Computed values

r2SCAN predicts that Mg$_4$SiS$_6$ in Cc has a hole mass (at 2° from a) of 0.69 m_e, a hole mass (along b) of 1.4 m_e and a hole mass (at 2° from the normal to the ab plane) of 6.0 m_e.
r2SCAN gives AcMgPuO6 in P312 a hole mass (in the ab plane) of 4.2 m_e and a hole mass (along c) of 0.99 m_e.
r²SCAN+rVV10 predicts that C$_{10}$H$_{10}$Cl$_4$N$_6$Zn in Cmc2$_1$ has a hole mass (along b) of 7.6 m_e and a hole mass (along c) of 8.1 m_e.
r²SCAN+rVV10 predicts that Rb2GaAlSe4 in Fddd has a hole mass (along b) of 1.0 m_e, a hole mass (along a) of 1.1 m_e and a hole mass (along c) of 7.9 m_e.
r²SCAN+rVV10 gives Rb4Y3USe8 in R-3m a hole mass (in the ab plane) of 1.1 m_e and a hole mass (along c) of 47 m_e.
r2SCAN predicts that Ag$_2$AlAsS$_4$ in P1 has a hole mass (at 17° from the normal to the ac plane) of 1.4 m_e, a hole mass (at 19° from [101]) of 2.6 m_e and a hole mass (at 12° from [10−1]) of 3.3 m_e.
r2SCAN gives NaMgAlCl$_6$ in P$\bar{3}$1c a hole mass (in the ab plane) of 10 m_e and a hole mass (along c) of 2.2 m_e.
r²SCAN+U gives NaUICl4 in C2/m a hole mass (at 18° from the normal to the bc plane) of 20 m_e.
r²SCAN+rVV10 gives La$_3$AgGeTe$_7$ in P6$_3$ a hole mass (in the ab plane) of 1.2 m_e and a hole mass (along c) of 0.33 m_e.
r2SCAN predicts that NaAg$_2$YF$_6$ in C2/m has a hole mass (along b) of 6.3 m_e, a hole mass (at 5° from [10−1]) of 13 m_e and a hole mass (at 24° from the normal to the ab plane) of 37 m_e.
r²SCAN+rVV10 predicts that C$_{10}$H$_{14}$B$_2$CdCl$_4$N$_2$O$_4$ in P$\bar{1}$ has a hole mass (at 4° from b) of 10 m_e and a hole mass (at 14° from a) of 17 m_e.
r2SCAN predicts that yttrium francisite (YCu$_3$O$_2$(SeO$_3$)$_2$Cl) has a hole mass (along b) of 1.0 m_e, a hole mass (along a) of 2.6 m_e and a hole mass (along c) of 12 m_e.
r²SCAN+rVV10 predicts that Rb$_2$HfSeS$_2$ in Cmcm has a hole mass (along c) of 0.61 m_e, a hole mass (along b) of 0.67 m_e and a hole mass (along a) of 14 m_e.
r²SCAN+rVV10 gives NaTl$_3$Pu$_2$Se$_6$ in C2/m a hole mass (at 10° from the normal to the ab plane) of 0.92 m_e, a hole mass (along b) of 1.6 m_e and a hole mass (at 10° from a) of 5.7 m_e.
r²SCAN+rVV10 predicts that C$_8$H$_8$Br$_4$ in P2$_1$/c has a hole mass (at 14° from [101]) of 0.91 m_e, a hole mass (along b) of 2.2 m_e and a hole mass (along [10−1]) of 3.9 m_e.
r²SCAN+rVV10 gives C$_{14}$H$_{12}$O$_4$ in P$\bar{1}$ a hole mass (at 8° from [111]) of 3.3 m_e, a hole mass (at 11° from a) of 14 m_e and a hole mass (at 20° from [01−1]) of 19 m_e.